First-principles data

According to LAK on r²SCAN geometries, an In atom (bonded to 5 O and 1 H; to 6 O without the defect; 2.09 Å from the defect) at an O vacancy holding one H (charge -1; as H on metal; the missing O was bonded to 3 In and 1 Ga; nearest metals Ga at 2.0 Å, Ga at 2.2 Å, In at 2.3 Å, In at 2.3 Å and In at 2.9 Å) in amorphous InGaZnO4 (remark: such values missed their lab check, which had only other elements; a learned potential made the glass; metals trap two of the electrons, and in HSE06 such forms are almost never as stable as charge +1; includes a lasting rearrangement of the glass) has a quadrupole coupling C_Q of ¹¹⁵In of -125 MHz.